DFT results

crystal, symmetry, system, method, result
Co2ZnGa, I4/mmm, -, DFT (r2SCAN), average volume per atom 12 A^3/atom
tetragonal SrPd4P2(201) slab, "P4_2/mnm, No. 136", -, DFT (r2SCAN), surface energy σ 1.1 J m-2
CsMgI3, P63/mmc, -, TASK, "excess of the minimum direct energy gap over E_g (DFT, TASK functional) 0.10 eV"
trigonal MgZn4Se5, "P3m1, No. 156", -, "r²SCAN, at 0 K, by one route", spontaneous polarization P_s 56.8 μC/cm2
Fe5Co4, I4/mmm, -, DFT (r2SCAN), K_0 199 GPa
cubic Cs2InAlF6, "Fm-3m, No. 225", -, hybrid DFT (HSE06), HSE06 maximum zone-center phonon frequency without the non-analytical term correction 520 cm-1; HSE06 Raman efficiency of the most intense line above 50 cm⁻¹ 30.8 10⁻⁹ per cm and steradian; HSE06 differential Raman cross section per unit volume summed over all non-LO lines above 50 cm⁻¹ 52.9 10⁻⁹ per cm and steradian; area of the most intense Raman band as a percentage of the total spectral area (HSE06) 58 %; position of the strongest Raman peak (HSE06) 62 cm-1
tetragonal LaAu3In4(111) slab, "P4/mmm, No. 123", -, r²SCAN+rVV10, surface energy σ 1.0 J m-2
Ti3SiN2, P63/mmc, -, DFT (r2SCAN), shear modulus 138 GPa; Young's modulus 342 GPa
rhombohedral Ba3NiO4(0001) slab, "R3c, No. 161", -, DFT (r2SCAN), surface energy σ 0.6 J m-2
chalcopyrite lithium aluminum ditelluride, -, -, Boltzmann equation in r²SCAN, fraction of the phonon thermal conductivity carried by interband tunneling at 300 K (r2SCAN BTE) 1.32 %; κ_L anisotropy (max/min) at 300 K from the r²SCAN phonon BTE 1.35; r2SCAN BTE phonon thermal conductivity κ_ph in the direction of poorest heat conduction at 300 K 6.39 W/(m·K); r2SCAN Boltzmann-equation mean phonon linewidth relative to frequency at 300 K 1.12 %; direction-averaged lattice contribution to the thermal conductivity at 300 K from Boltzmann transport theory at the r2SCAN level 7.13 W/(m·K); average lattice thermal conductivity at 300 K for a grain size of 20 nm (r2SCAN) 1.75 W/(m·K)
orthorhombic MgHgSe2, "Pmn2_1, No. 31", -, Boltzmann equation in r²SCAN, fraction of the phonon thermal conductivity carried by interband tunneling at 300 K (r2SCAN BTE) 11.06 %; κ_L anisotropy (max/min) at 300 K from the r²SCAN phonon BTE 2.19; r2SCAN BTE phonon thermal conductivity κ_ph in the direction of poorest heat conduction at 300 K 0.53 W/(m·K); r2SCAN Boltzmann-equation mean phonon linewidth relative to frequency at 300 K 5.26 %; direction-averaged lattice contribution to the thermal conductivity at 300 K from Boltzmann transport theory at the r2SCAN level 0.88 W/(m·K); average lattice thermal conductivity at 300 K for a grain size of 20 nm (r2SCAN) 0.527 W/(m·K)
211 MAX phase Zr2AlC, -, -, linear response in r²SCAN, electron-phonon coupling constant 0.30
monoclinic Cu2CdSiSe4, "Pc, No. 7", -, hybrid DFT (HSE06), calculated energy gap 1.7 eV
triclinic Fe7O4(PO4)4, "P-1, No. 2", -, r²SCAN+U, calculated energy gap 1.2 eV
trigonal LiCaNi2Ge2(10-12) slab, "P-3m1, No. 164", no spin, DFT (r2SCAN), surface energy σ 1.2 J m-2
MnPd2, Pnma, (010) surface, DFT (r2SCAN), work function Φ 4.5 eV
Ca4Ag2O7, P21/c, "temperature: 600, carriers: holes, doping: 19", r²SCAN+U, effective phonon energy for polar optical scattering 45 meV; longitudinal modulus used as AMSET input 154 GPa
monoclinic As2Se2S, "C2/m, No. 12", -, "AMSET without the carriers' screening of phonons (r²SCAN's bands fitted to HSE06's, with spin-orbit coupling)", "AMSET hole drift mobility at T = 300 K 33 cm²/Vs; p-type PF_max (AMSET, 300 K) 7.1 μW/(cm K²); Seebeck coefficient calculated with AMSET at 300 K and a hole concentration of 10¹⁹ cm⁻³ 296 uV/K; maximum p-type thermoelectric figure of merit at 300 K (assumed κ_L) 0.17; AMSET-calculated p-type mobility at 300 K along the axis with the second-highest mobility 23 cm²/Vs; polar optical phonon scattering rate of holes in the pure crystal at 300 K 91.7 per ps"
tetragonal AuPb2Sn(001) slab, "I-42m, No. 121", -, r²SCAN+rVV10, work function Φ 4.0 eV
rhombohedral ZrNbC2, "R-3m, No. 166", -, "phonons alone in r²SCAN, at 300 K", "electron mean free path λ at 300 K (r2SCAN, with any SOC correction) 5.1 nm; phonon-limited electrical resistivity at 300 K (r2SCAN, including any spin-orbit correction) 22.47 μΩ-cm"
tetragonal dicobalt boride, "I4/mcm, No. 140", -, DFT (r2SCAN), shear modulus 134 GPa; Young's modulus 346 GPa
murdochite-type Ni6MnO8, -, -, Boltzmann equation in r²SCAN+U, "κ_C/(κ_P + κ_C) at T = 300 K (r2SCAN+U phonon BTE) 2.95 %; mean relative phonon linewidth at 300 K (BTE, r2SCAN+U) 1.59 %"
cubic Cu3HfTe4(100) slab, "P-43m, No. 215", -, r²SCAN+rVV10, work function Φ 5.0 eV
monoclinic MgCd2Te3, "Cc, No. 9", -, "AMSET without the carriers' screening of phonons (r²SCAN's bands fitted to HSE06's, with spin-orbit coupling)", Fröhlich scattering fraction for holes in the impurity-free crystal at 900 K 93 %; AMSET p-type PF_best/PF_worst at 900 K and the optimal doping for the best axis 1.2; AMSET best-axis power factor S²σ at optimal hole doping at 900 K 11.8 μW/(cm K²); p-type conductivity at p = 10¹⁹ cm⁻³ and 900 K (AMSET) 15 S/cm; hole mobility at p = 10¹⁹ cm⁻³ and 900 K (AMSET) 9 cm²/Vs